Computed values

α-cristobalite SiO2(101) with 4.9 single silanols per nm², band of the Si-O stretch of OH bonded to Si (mixed with the bend of OH bonded to Si; motion of the slab's own bonds; the lower in wavenumber of 2 such; one mode per cell) at the reacting site before the step O-MoOCl3* + H → O-MoOCl2* + HCl (earlier: MoOCl4 binds at O-H and loses Cl as HCl), 1.6 nm² cell by DFT (PBEsol) (remark: such values missed their lab check in r2SCAN+rVV10; less sure, as it couples to atoms that were held) => harmonic wavenumber 843 cm-1
SiF3-C6H5 cluster (modelling a low-k film, as deposited or after a plasma) undergoing Si-C bond cleavage by HF2⁻ in water, 3 added explicit waters, c(etchant) = 1 mol/L, along the associative path by B3LYP-D4/C-PCM (remark: this method missed its lab check) => Gibbs energy rise at 25 °C (between the two points that set ωB97M-V's barrier) 91.3 kJ/mol
(001)-oriented monoclinic HfO2 between (001)-oriented Ti3AlC electrodes, added C atom (bonded to 2 Al at 2.04 to 2.05 Å, 3 Ti at 2.16 to 2.33 Å and 1 Hf at 2.60 Å; 0.5 Å outside the electrode's outer plane) at interstitial C (0.5 Å outside the electrode's outer plane) in a stack by r2SCAN meta-GGA (remark: one small model of the interface; the stack's own moments are left out) => Bader charge of C (ground state) -2.57 e
wurtzite GaN (P63mc), F on N's site next to In on Ga's site, charge +2, Cs symmetry, atom: the defect's F, with 3 Ga and 1 In as neighbours by r2SCAN meta-GGA => single-atom (Einstein) wavenumber (stiffest axis, with all other atoms held) 298 cm-1, single-atom (Einstein) wavenumber (middle axis, with all other atoms held) 237 cm-1, single-atom (Einstein) wavenumber (softest axis, with all other atoms held) 227 cm-1, single-atom (Einstein) wavenumber (stiffest axis, with all other atoms held, 72-site cell, one k-point) 300 cm-1
titanium diboride (P6/mmm), Cl bound to the B vacancy, Cl coordinated by 3 B and 6 Ti, vacancy formation energy included, Cl from HCl releasing H2, removed B referenced to elemental B by RPBE on rescaled r²SCAN geometries (remark: not checked against measurements) => solution energy (without zero-point energy) 9.80 eV, solution energy (with zero-point energy from r2SCAN) 9.81 eV
Mn-doped InGaZnO4 (R3m, 11.1% of Zn sites substituted, 1.4×10²¹ cm⁻³), Ga/Zn layer-ordered crystal, periodic neutral dopants, pristine r2SCAN cell, no SOC by HSE06 on r²SCAN geometries (remark: not checked against measurements; the valence band edge is ill-defined) => theoretical mean energy of the third-lowest majority-spin Mn d level in the gap (above the valence band edge) 1.43 eV, theoretical bottom of the third-lowest majority-spin Mn d level in the gap (above the valence band edge) 1.42 eV, theoretical top of the third-lowest majority-spin Mn d level in the gap (above the valence band edge) 1.44 eV, filling of the third-lowest majority-spin Mn d level in the gap 100 %, share on Mn of the third-lowest majority-spin Mn d level in the gap 62 %
non-crystalline Ga-Zn oxide of metal composition Ga:Zn = 1:2, O atom (bonded to 1 Ga and 2 Zn; 2.52 Å from the defect) at an O vacancy (charge 0; the missing O was bonded to 4 Zn; nearest metals Zn at 1.7 Å, Zn at 1.8 Å, Zn at 2.0 Å, Zn at 3.1 Å and Zn at 3.3 Å) by LAK on r²SCAN geometries (remark: such values missed their lab check; a learned potential made the glass) => quadrupole coupling C_Q of ¹⁷O 3.83 MHz
non-crystalline In-Ga oxide of metal composition In:Ga = 2:1, O atom (bonded to 1 In and 2 Ga; 2.93 Å from the defect) at an O vacancy holding two H (charge +2; as one H on metal and a hydroxyl; the missing O was bonded to 4 In; nearest metals In at 2.1 Å, In at 2.2 Å, In at 2.5 Å, In at 2.6 Å and Ga at 3.6 Å) by HSE06 on r²SCAN geometries (remark: such values missed their lab check; a learned potential made the glass) => quadrupole coupling C_Q of ¹⁷O 5.82 MHz
bare RuAl(110), ordered monolayer of the amine C8H19N (R-NH2 → RNH2*, R = octyl), 5.32 molecules per nm², 2 per cell by BEEF-vdW on rev-vdW-DF2 geometries (remark: not checked against measurements; r2SCAN+rVV10's magnetism here may be an artefact) => reaction energy per molecule (from the uncoated surface and the gas, negative if favourable) -1.06 eV, work function of the uncoated surface 4.91 eV
SiH2I2(ad) → SiH2I(ad) + I(ad) on Co/Si-terminated CoSi(100) precovered with CO at 3.4 × 10¹⁴ cm⁻², supercell area of 1.17 nm² by RPBE//rev-vdW-DF2 => reverse activation barrier from the separately adsorbed products 0.99 eV, energy of the transition state relative to the gas-phase reactant -0.70 eV, energy of the transition state less that on the clean surface, both relative to the gas 0.40 eV
bare (0001) surface of α-Al2O3, surface O atom (bonded to 3 Al, and to Ga of the adsorbate; 0.1 Å below the adsorbate-free surface's top heavy atom; one of 3 alike) beside intact adsorbed GaCl3, adsorbate coverage of 0.73 per nm² by r²SCAN on r²SCAN+rVV10 geometries => Bader charge of O (ground state) -1.58 e, Bader charge of O (with the core hole, counting its charge) -0.93 e
reaction Al(CH3CH(CH2)CH3)2I* → Al(CH3CH(CH2)CH3)I* + CH3CH(CH2)CH3* on Al/Cu-terminated η2-CuAl(001) (axes b < c < a) by optB88-vdW//rev-vdW-DF2 (remark: the same calculation in rev-vdW-DF2 missed its lab check; no saddle was found on the path) => energy of the proposed path's top above the adsorbed reactant 0.05 eV, energy of the proposed path's top relative to the gas-phase reactant -2.04 eV
clean (110)-oriented NiAl surface, Cl atom (bonded to Ta) of intact adsorbed TaCl5, adsorbate coverage of 1.08 per nm² by PBEsol ΔSCF on r²SCAN+rVV10 geometries (remark: not checked against measurements; a charge-transfer final state, so the main line may lie higher) => core-level Cl 2p3/2 binding-energy shift (relative to Cl bonded to Ta in gaseous TaCl5, a mean over 5 such atoms, after adding the adsorbate-free surface's work function) -3.39 eV
zinc monoselenide (F-43m), N_Se at the Se core of the 30° Shockley partial dislocation, b = 1/6⟨112⟩, ξ ∥ ⟨110⟩, slip plane (111), lowest-energy core configuration found, one defect every 16.0 Å along the line by r2SCAN meta-GGA (remark: this method missed its lab check in Si; includes the potential of a charged line, which depends on the cell) => binding energy to the dislocation (positive if they attract, charge -1) -0.19 eV
aqueous conversion of [Pt(SO4)(OH)(H2O)2]⁻ (square planar, singlet, ligand bound by 1 sulfuryl O) to [Pt(SO4)(OH)(H2O)]⁻ (square planar, singlet, ligand bound by 2 sulfuryl O), balanced by liquid water; ligand, in any protonation state: sulfate by r²SCAN-D4/SMD//B3LYP-D4 with no outer waters (remark: not checked against measurements) => standard Gibbs energy change at 25 °C 9.6 kJ/mol
reaction Ga(C2H5)3(g) + SiH3N(CH3)2(g) → Ga(N(CH3)2)(C2H5)2(g) + SiH3CH2CH3(g) (ligand exchange) by ωB97M-V//ωB97X-D3(BJ) (remark: not checked against measurements) => reaction enthalpy at 298 K -17.2 kJ/mol, Gibbs energy of reaction at 100 °C and 1 bar -16.5 kJ/mol, Gibbs energy of reaction at 200 °C and 1 bar -16.8 kJ/mol, Gibbs energy of reaction at 300 °C and 1 bar -17.2 kJ/mol, Gibbs energy of reaction at 400 °C and 1 bar -17.6 kJ/mol
aqueous H2O2 with HF oxidizing the Si-Si bond of the Si native-oxide model cluster SiH(OSiH3)2-SiH3, extra explicit H2O: 3, etchant: 1 M and preassociated, oxidation: single-step by ωB97M-V/SMD//B3LYP-D4 (remark: this method missed its lab check) => electronic energy of the reactant complex relative to the separated reactants -22.8 kJ/mol, electronic energy of the transition state relative to the separated reactants (2 Si-O bonds form, Si-Si breaks, O-O breaks and 4 H transfers) 48.4 kJ/mol, electronic energy of the product complex relative to the separated reactants -590.2 kJ/mol
hydroxylated (-111) surface of monoclinic HfO2 with 2.3 terminal and 2.3 bridging OH groups per nm², O atom (bonded to C and Ti) of intact adsorbed Ti(OMe)4, adsorbate coverage of 0.76 per nm² by r²SCAN+rVV10 (remark: a bond of the surface opens) => bond length O-C 1.39 Å, bond length O-Ti 1.79 Å, height above the adsorbate-free surface's top heavy atom 2.4 Å
(2×1)-reconstructed silicon (100) surface with one bromine atom bonded to each dimer atom, one impact of a neutral 75 eV Ar atom, incident along the surface normal, aim point 0.1 Å from the topmost Si, trajectory 0.77 Å from Br (2.1 Å above the top) and 0.10 Å from a top Si, T = 0 K by r²SCAN molecular dynamics (remark: not checked against measurements; not converged with the k-mesh; a longer run might end differently; one trajectory, not a mean) => number of the slab's bonds left broken (between the atoms that remain, after relaxing) 3, number of new bonds in the slab (between the atoms that remain, after relaxing) 7
hafnium zirconate (Pc), lanthanum replacing zirconium adjacent to yttrium replacing zirconium, polar orthorhombic phase, Hf and Zr in alternate (001) planes, charge -1, spin 1/2, about C1 symmetry, nucleus: O with 1 Hf at 2.06 Å, 1 O at 2.12 Å, 1 Y at 2.23 Å and 1 La at 2.29 Å, with the most spin by HSE06 hybrid DFT (remark: this charge is never the stable one) => principal ¹⁷O hyperfine value (smallest in size) 30.5 MHz, principal ¹⁷O hyperfine value (middle in size) 31.8 MHz, principal ¹⁷O hyperfine value (largest in size) -238 MHz, core-polarization part of the isotropic ¹⁷O hyperfine coupling 77.0 MHz
gas-phase ligand exchange ScCp2Cl + Al(CH3)3 → Sc(CH3)Cp2 + Al(CH3)2Cl by collision-limit rate theory on ωB97M-V//ωB97X-D3(BJ) (remark: not checked against measurements; no saddle was found, and the real rate may be far lower) => log10 of an upper bound on the rate constant in cm³ molecule⁻¹ s⁻¹ (100 °C, high-pressure limit) -17.8, log10 of an upper bound on the rate constant in cm³ molecule⁻¹ s⁻¹ (200 °C, high-pressure limit) -15.9, log10 of an upper bound on the rate constant in cm³ molecule⁻¹ s⁻¹ (300 °C, high-pressure limit) -14.7, log10 of an upper bound on the rate constant in cm³ molecule⁻¹ s⁻¹ (400 °C, high-pressure limit) -13.8
SiHCl3* → SiHCl2* + Cl* on TaSi2(10-12), Si-terminated, 7.9 CH3 nm⁻² precoverage, supercell area of 1.53 nm² by optB88-vdW//rev-vdW-DF2 (remark: the same calculation in rev-vdW-DF2 missed its lab check on clean surfaces' barriers; the surface itself rearranges; the layer rearranges into a higher form than its reference, and a lower one may exist; an adsorbed state may be short-lived; the layer has a lower arrangement that the search missed; the barrier may be too high, as the path starts above the reactants' lowest state; the barrier may be too low, as DFT didn't follow the whole path) => reverse activation barrier from the separately adsorbed products 1.98 eV
non-crystalline In-Ga oxide of metal composition In:Ga = 1:2, O atom (neighbours Ga at 1.87 Å (which has 4 O), In at 2.06 Å (7 O), In at 2.18 Å (6 O); 3.84 Å from the defect) at an O vacancy (charge 0; the missing O was bonded to 1 In and 2 Ga; nearest metals Ga at 1.5 Å, In at 1.5 Å, Ga at 2.5 Å, Ga at 3.3 Å and In at 3.4 Å) by r2SCAN meta-GGA (remark: such values missed their lab check; a learned potential made the glass) => quadrupole coupling C_Q of ¹⁷O 3.18 MHz, field-gradient asymmetry η 0.60
tantalum(III) nitride (P-6m2), zinc replacing nitrogen, chemical-potential range limited by precipitation of the pure elements or by vacancies forming spontaneously, without other compounds as competing phases by PBEsol on r²SCAN geometries (remark: not checked against measurements; may not be converged with the cell's size) => solution energy (Ta-rich, Zn from bulk Zn) 6.63 eV, solution energy (N-rich, Zn from bulk Zn) 9.30 eV